We ran vdW-DF3-opt2 on the (110) surface of Pt5Cu in P4/mmm (5.8 Å film) (remark: doubtful) and found that its density of states within about 0.2 eV of the Fermi level is 1.597 states/eV per atom. We ran HSE on MgPtIn in F-43m and found that its density of states within about 0.2 eV of the Fermi level is 0.388 states/eV per atom and its mean Fermi velocity is 10.49 10⁵ m/s. When the (100) surface of SrAgZnSi2 in I-4m2 (8.5 Å film) is calculated with r²SCAN, the density of states within about 0.2 eV of the Fermi level is 0.345 states/eV per atom. We ran r²SCAN on a (10-10) film of Mg3Y2Au4 (about 8 Å thick (on the ordered crystal's own axes)) and found that its density of states within about 0.2 eV of the Fermi level is 0.483 states/eV per atom. When a (100)-oriented TiCoGe2 surface in P4/nmm, tetragonal (film 9.2 angstroms in thickness) is calculated with optPBE-vdW, the density of states within about 0.2 eV of the Fermi level is 0.634 states/eV per atom. We ran HSE12s+SOC on a (110) film of TiMo2 (about 11 Å thick) and found that its density of states within about 0.2 eV of the Fermi level is 0.716 states/eV per atom. When a (001) film of TaRh (about 11 Å thick ({0001} on the underlying hexagonal axes), with Cu for the outermost Rh) is calculated with GGA-PBEsol (remark: doubtful: the cells may differ in a second way, such as a distortion that only some of them made, so their differences needn't come from the stated change), the density of states within about 0.2 eV of the Fermi level is 0.995 states/eV per atom. We ran r²SCAN+SOC on a free-standing 2D crystal of SnSb3Te6 in Cm, monoclinic (thickness of 2 layers) and found that its density of states within about 0.2 eV of the Fermi level is 0.341 states/eV per atom. We ran r²SCAN on the (101) surface of Zr5Ag in P4/mmm (6.1 Å film) and found that its density of states within about 0.2 eV of the Fermi level is 1.387 states/eV per atom. When a (10-11)-oriented MgSnP surface in R-3m, rhombohedral (film 7.6 angstroms in thickness) is calculated with HSE, the density of states within about 0.2 eV of the Fermi level is 0.331 states/eV per atom. We ran HSE on a (100)-oriented YPd2Zn4 surface in P42/mnm, tetragonal (film 11.0 angstroms in thickness) and found that its density of states within about 0.2 eV of the Fermi level is 0.381 states/eV per atom. When a (101)-oriented NbV4Mn5 surface in P4/mmm, tetragonal (film 8.5 angstroms in thickness) is calculated with r²SCAN, the density of states within about 0.2 eV of the Fermi level is 0.740 states/eV per atom.